[DFT (r2SCAN)] Ni-Pd-Sn compound NiPd9Sn2 in P4/mmm: density = 11.2 g/cm³